Calculated properties

## Li2BPDC (space group P2₁/c, no. 14)
r2SCAN+rVV10 results
average Bader volume per Li atom: 3.2 Å³
average Bader volume per H atom: 5.8 Å³
average Bader volume per C atom: 9.9 Å³
average Bader volume per O atom: 17.6 Å³

## perovskite dysprosium orthogallate
DFT-r2SCAN results
avg. Bader charge (Dy): 2.20 e
avg. Bader charge (Ga): 1.99 e
avg. Bader charge (O): -1.40 e

## NaOH·H₂O (space group Pbca, no. 61)
r2SCAN+rVV10 results
nearest-neighbour O–H distance: 0.97 Å
nearest-neighbour Na–O distance: 2.30 Å

## C₂H₁₄F₄O₅SZr (space group P1̄, no. 2)
r2SCAN+rVV10 results
absolute value of the nuclear quadrupole coupling constant of sulfur: 36.8 MHz
position of the highest-frequency peak in the sulfur NQR spectrum: 19.3 MHz

## Rb₃Np₃VS₈ (space group R3̄m, no. 166)
r2SCAN+rVV10 results
DOS effective mass m_d* of the conduction band: 4.1 mₑ
effective density of states for electrons at T = 300 K: 2.1e+20 cm⁻³
energy separation to the next conduction band of the same spin: 0.00 eV
energy of the opposite-spin conduction band minimum above the CBM: 0.90 eV
hole mass: 5.6 mₑ
m_h* (DOS): 5.3 mₑ

## Tl₅At₂Br₃ (space group C2/m, no. 12)
r2SCAN+rVV10 results
EFG V_zz (At): -4.78 ×10²¹ V/m²
EFG asymmetry (At): 0.16

## YAu₂Al (space group R3̄m, no. 166)
DFT-r2SCAN results
avg. Bader charge (Y): 1.84 e
avg. Bader charge (Au): -1.71 e
avg. Bader charge (Al): 1.58 e

## Ag₄AuZn₈ (space group Pmm2, no. 25)
DFT-r2SCAN results
reflectance at 450 nm: 76 %
reflectance at 550 nm: 75 %
reflectance at 633 nm: 73 %
reflectance at 650 nm: 72 %

## RuIr₆Cu (space group P4/mmm, no. 123)
DFT-r2SCAN results
reflectance at 450 nm: 75 %
reflectance at 550 nm: 76 %
reflectance at 633 nm: 78 %
reflectance at 650 nm: 79 %

## Ba₂GeN (space group Pnma, no. 62)
r2SCAN+rVV10 results
magnetic moment: 0.10 μB/atom

## Sr₄CaYCu₄Co₂O₁₄ (space group C2/m, no. 12)
r2SCAN+U results
avg. Bader charge (Sr): 1.62 e
avg. Bader charge (Ca): 1.58 e
avg. Bader charge (Y): 2.23 e
avg. Bader charge (Cu): 1.10 e
avg. Bader charge (Co): 1.55 e
avg. Bader charge (O): -1.27 e

## Heusler ScPt₂Al
DFT-r2SCAN results
average volume per atom: 16.0 Å^3/atom

## KAcSnO₄ (space group I4mm, no. 107)
DFT-HSE06 results
calculated direct band gap: 4.85 eV
calculated band gap in the presence of spin-orbit coupling: 4.47 eV
calculated lowest direct bandgap including spin-orbit interaction: 4.73 eV

## CuSc5Se8 (space group F-43m)
DFT-r2SCAN results
average volume per atom: 24.3 Å^3/atom

## Co2NiZnN (space group P4/mmm)
DFT-r2SCAN results
g(E_F): 0.40 per eV per atom

## K₃NaU₂Se₆ (space group C2/m, no. 12)
r2SCAN+rVV10 results
EFG V_zz (Na): 0.28 ×10²¹ V/m²
EFG asymmetry (Na): 0.24
absolute value of the nuclear quadrupole coupling constant of sodium: 0.695 MHz
position of the highest-frequency peak in the sodium NQR spectrum: 0.351 MHz

## PrPt₄B (space group P6/mmm, no. 191)
DFT-r2SCAN results
ρλ figure of merit along the worst transport axis: 38.3 ×10⁻¹⁶ Ω m²

## In₂S₅ (space group C2/c, no. 15)
r2SCAN+rVV10 shifted to the HSE06 gap results
calculated optical absorption onset relative to E_g: 0.08 eV
lowest photon energy with direct absorption coefficient α_dir ≥ 10 μm⁻¹: 3.02 eV
absorption coefficient at 589 nm from direct transitions: 1.5 per μm
theoretical maximum power conversion efficiency of a 0.5 μm thick solar cell from direct absorption: 21.0 %

## Ba₇Sr₂ (space group P6̄2m, no. 189)
DFT-r2SCAN results
magnetic moment: 0.02 μB/atom

## Ca₂Ga₂Sn₂O₉ (space group Pbcn, no. 60)
DFT-r2SCAN results
shear elastic modulus: 59.4 GPa
elastic modulus: 154 GPa
transverse contraction ratio: 0.30
density ρ: 5.26 g/cc
bulk modulus: 126 GPa
elastic anisotropy index Aᵁ: 0.47

## Nb₂O(PO₄)₂ (space group Cmce, no. 64)
DFT-r2SCAN results
EFG V_zz (Nb): -19.1 ×10²¹ V/m²
EFG asymmetry (Nb): 0.13
absolute value of the nuclear quadrupole coupling constant of niobium: 148 MHz
position of the highest-frequency peak in the niobium NQR spectrum: 24.5 MHz
EFG V_zz (P): 3.13 ×10²¹ V/m²
EFG asymmetry (P): 0.91

## BiMgRh₂O₆ (space group R3, no. 146)
DFT-r2SCAN results
total spin magnetic moment with spin-orbit coupling: 0.66 μB per formula unit

## K₂Cd₂F₇ (space group Cmmm, no. 65)
DFT-HSE06 results
calculated electronic band gap: 0.00 eV

## KTlGe₂O₆ (space group C2/c, no. 15)
DFT-r2SCAN results
nearest-neighbour Ge–O distance: 1.72 Å
nearest-neighbour Tl–O distance: 2.19 Å
nearest-neighbour K–O distance: 2.74 Å